Simulation summary

[r2SCAN with HSE06 band edges] cubic Dy2O3, Au_i, atoms exchanged with reservoirs of the pure elements (remark: a lower state may be missing; the guest's 4f shell is frozen; not checked against measurements): formation energy (E_F = E_g/2) = 4.12 eV, favoured charge state with the Fermi energy at the middle of the band gap = 1 e
[rev-vdW-DF2 with HSE06 band edges] InAl3P4 (space group P-43m), C_P, ordered structure, atoms exchanged with the bulk elements (remark: not checked against measurements): formation energy (E_F = E_g/2) = 2.02 eV, favoured charge state with the Fermi energy at the middle of the band gap = -1 e
[r2SCAN with HSE06 band edges] Al8SbAs7 (space group F-43m), Cl_Sb, ordered structure, atoms exchanged with the bulk elements (remark: not checked against measurements): formation energy (E_F = E_g/2) = -0.20 eV, favoured charge state with the Fermi energy at the middle of the band gap = 2 e
[rev-vdW-DF2 with HSE06 band edges] InAl3As4 (space group P-43m), B_In, ordered structure, atoms exchanged with the bulk elements (remark: not checked against measurements): formation energy (E_F = E_g/2) = 1.15 eV, favoured charge state with the Fermi energy at the middle of the band gap = 0.00 e
[rev-vdW-DF2 with HSE06 band edges] zinc-blende ZnS (space group F-43m), N_S, atoms exchanged with reservoirs of the pure elements (remark: not checked against measurements): formation energy (E_F = E_g/2) = 2.21 eV, favoured charge state with the Fermi energy at the middle of the band gap = -1 e
[rev-vdW-DF2 with HSE06 band edges] Mg3CdTe4 (space group P-43m), Cr_Cd, ordered structure, atoms exchanged with the bulk elements (remark: not checked against measurements): formation energy (E_F = E_g/2) = 1.65 eV, favoured charge state with the Fermi energy at the middle of the band gap = 0.00 e
[r2SCAN with HSE06 band edges] Ga3AlP4 (space group P-43m), As on Al's site, an ordered alloy, with the pure elements as reservoirs (remark: not checked against measurements): formation energy (E_F = E_g/2) = 3.26 eV, favoured charge state with the Fermi energy at the middle of the band gap = 1 e
[HSE06] rhombohedral Sb2Te3, Sr_Sb, atoms exchanged with reservoirs of the pure elements (remark: an unsure finite-size correction; not checked against measurements): formation energy (E_F = E_g/2) = -3.25 eV, favoured charge state with the Fermi energy at the middle of the band gap = -1 e, defect formation energy of the -1 charge state for E_F at the valence band edge = -3.01 eV